Calculated properties

We ran DFT-r2SCAN on an interstitial potassium atom in zinc-blende boron monoarsenide (remark: this charge state isn't settled) and found that its distance from the K atom to its nearest neighbour, As (charge -1) is 2.43 Å.

We ran DFT-HSE06 on potassium substituting for aluminum in In$_{3}$AlAs$_{4}$ (P$\bar{4}$3m) (alloy with an ordered atomic arrangement) and found that its distance from the K atom to its nearest neighbour, As (charge +1) is 3.12 Å, its displacement of the K atom from the lattice site (charge +1) is 1.18 Å, its distance from the K atom to its nearest neighbour, As (charge 0) is 3.00 Å, its displacement of the K atom from the lattice site (charge 0) is 1.03 Å, its distance from the K atom to its nearest neighbour, As (charge -1) is 2.91 Å and its displacement of the K atom from the lattice site (charge -1) is 0.91 Å.